Calculated properties

tetragonal (P42/nmc) HfO2 with Gd on 6.25% of the cation sites and compensating vacancies on 1.56% of the O sites (clamped to the polar phase's (111) plane at -2% biaxial strain, in its own lowest orientation, one quasi-random Hf30Gd2O63 cell) was studied in r²SCAN+rVV10 (remark: this method missed its lab check; the tetragonal cell is distorted, and is tetragonal only on average; linear only in small fields), where its direction-averaged clamped-strain static permittivity equals 28.1, its clamped static out-of-plane κ for a fourfold axis about 55° to the film normal equals 26.6, its lowest principal static κ at fixed strain equals 18.3, its second-largest principal static permittivity at constant strain equals 27.9 and its largest principal low-frequency dielectric constant, clamped (fixed strain) equals 38.1.

ZrO2 (polar orthorhombic Pca2₁) doped with Ba on 6.25% of the cation sublattice and charge-balanced by vacancies on 3.12% of O sites ((001) film, +2% epitaxial strain, one Zr30Ba2O62 SQS supercell) was studied in PBEsol (remark: not checked against measurements), where its direction-averaged clamped-strain static permittivity equals 33.3, its through-thickness static dielectric constant at fixed strain equals 37.4, its one third of the trace of the optical dielectric tensor equals 5.40, its static dielectric tensor component ε11 at fixed strain, with 1 along the long axis a equals 28.9, its κ along b (static, fixed strain) equals 33.8 and its static dielectric constant parallel to the polarization axis c at constant strain equals 37.4.

polar orthorhombic (Pca21) Hf0.5Zr0.5O2 with Ce on 12.5% of the cation sites ((111) film at 0% biaxial strain, one quasi-random Hf14Zr14Ce4O64 cell) was studied in PBEsol (remark: not checked against measurements), where its direction-averaged clamped-strain static permittivity equals 27.2, its through-thickness static dielectric constant at fixed strain equals 27.2, its one third of the trace of the optical dielectric tensor equals 5.66, its static dielectric tensor component ε11 at fixed strain, with 1 along the long axis a equals 23.5, its κ along b (static, fixed strain) equals 29.0 and its static dielectric constant parallel to the polarization axis c at constant strain equals 28.9.

a perovskite SrHfO3 supercell of 8 formula units with 1 Hf replaced by Ga and another 1 by Nb (lowest arrangement found, stress-free, space group P-1, pseudocubic axes a ≤ b ≤ c, single domain at 0 K and fixed strain) was studied in r²SCAN+rVV10 with PBEsol's Born charges and ε∞ (remark: this method missed its lab check), where its mean static relative permittivity equals 33.5, its εa(0) equals 33.9, its static permittivity εb equals 31.9 and its static permittivity εc equals 34.8.

HfO2 (polar orthorhombic Pca2₁) doped with In on 6.25% of the cation sublattice and charge-balanced by vacancies on 1.56% of O sites ((111) film, 0% epitaxial strain, one Hf30In2O63 SQS supercell) was studied in r²SCAN+rVV10 (remark: not checked against measurements), where its direction-averaged clamped-strain static permittivity equals 20.6, its through-thickness static dielectric constant at fixed strain equals 20.5, its one third of the trace of the optical dielectric tensor equals 4.69, its static dielectric tensor component ε11 at fixed strain, with 1 along the long axis a equals 18.4, its κ along b (static, fixed strain) equals 22.0 and its static dielectric constant parallel to the polarization axis c at constant strain equals 21.6.

Y-substituted rutile TiO2 (8-f.u. supercell, 2 Y_Ti, 1 oxygen vacancy) (lowest-energy arrangement identified, coherent (110) epitaxial film on RuO2, Cm, a ≤ b in the ideal rutile setting, single-domain constant-strain response at 0 K) was studied in r²SCAN+rVV10 with PBEsol's Born charges and ε∞ (remark: this method missed its lab check; the rutile cell is partly reconstructed; for one orientation of the dopants; the cell is polar, so this may be a frozen ferroelectric's response; undoped rutile TiO2 comes out much too soft), where its mean static relative permittivity equals 34.0, its out-of-plane static dielectric constant equals 13.6, its εa(0) equals 23.2, its static permittivity εb equals 30.3 and its static permittivity εc equals 48.6.

Within r²SCAN+rVV10, t-phase Hf0.5Zr0.5O2 (P42/nmc) with 3.12% Sr (cation-site basis) and 1.56% compensating O vacancies (O-site basis) (in-plane lattice fixed to the polar phase's (001) plane at +1% biaxial strain, most stable orientation of this phase, one Zr16Hf15SrO63 special quasirandom structure) (remark: this method missed its lab check; the tetragonal cell is distorted, and is tetragonal only on average) is found to have a direction-averaged clamped-strain static permittivity of 36.9, an out-of-plane static permittivity at fixed strain, fourfold axis in plane of 51.1, a lowest principal static κ at fixed strain of 18.8, a second-largest principal static permittivity at constant strain of 33.8 and a largest principal low-frequency dielectric constant, clamped (fixed strain) of 58.0.

tetragonal (P42/nmc) HfO2 with Te on 3.12% of the cation sites (stress-free, one quasi-random Hf31TeO64 cell) was studied in HSE06 (remark: the same calculation in r2SCAN+rVV10 missed its lab check; the tetragonal cell is distorted, and is tetragonal only on average; the cell is held, and may deform if free; linear only in small fields; functionals disagree widely), where its direction-averaged clamped-strain static permittivity equals 28.1, its lowest principal static κ at fixed strain equals 19.1, its second-largest principal static permittivity at constant strain equals 31.9 and its largest principal low-frequency dielectric constant, clamped (fixed strain) equals 33.5.